Computed values

Compound	Space group	Theory	Remark	Result
P-phase Cu2MoS4	-	r2SCAN+rVV10 and r2SCAN	signs depend on the cell's orientation	piezoelectric stress coefficient (e14) 0.03 C/m²; piezoelectric stress coefficient (e36) 0.08 C/m²
Se	C2221	r2SCAN+rVV10 and r2SCAN	signs depend on the cell's orientation	piezoelectric stress coefficient (e14) -0.23 C/m²; piezoelectric stress coefficient (e25) -0.21 C/m²; piezoelectric stress coefficient (e36) -0.17 C/m²
SrAg2TiS4	I222	DFT-r2SCAN	signs depend on the cell's orientation	piezoelectric stress coefficient (e14) 0.25 C/m²; piezoelectric stress coefficient (e25) 0.20 C/m²; piezoelectric stress coefficient (e36) 0.11 C/m²
HoAgSe2	P212121	DFT-r2SCAN	signs depend on the cell's orientation	piezoelectric stress coefficient (e14) -0.03 C/m²; piezoelectric stress coefficient (e25) 0.04 C/m²; piezoelectric stress coefficient (e36) 0.12 C/m²
HgAsP	R3m	r2SCAN+rVV10 and r2SCAN	signs depend on the cell's orientation	piezoelectric stress coefficient (e15) -0.01 C/m²; piezoelectric stress coefficient (e22) 0.10 C/m²; piezoelectric stress coefficient (e31) -0.02 C/m²; piezoelectric stress coefficient (e33) 0.07 C/m²
C3H4KN7O	P21	r2SCAN+rVV10 and r2SCAN	signs depend on the cell's orientation	piezoelectric stress coefficient (e34) 0.06 C/m²; piezoelectric stress coefficient (e36) 0.07 C/m²
SrLa2Fe2O7	I4mm	r2SCAN+U and HSE06	signs depend on the cell's orientation	piezoelectric stress coefficient (e15) -0.94 C/m²; piezoelectric stress coefficient (e31) 0.11 C/m²; piezoelectric stress coefficient (e33) -2.09 C/m²
Sr3O2(PO4)	Cmc21	r2SCAN and HSE06	signs depend on the cell's orientation	piezoelectric stress coefficient (e15) 0.09 C/m²; piezoelectric stress coefficient (e24) -0.22 C/m²; piezoelectric stress coefficient (e31) -0.22 C/m²; piezoelectric stress coefficient (e32) -0.43 C/m²; piezoelectric stress coefficient (e33) -0.51 C/m²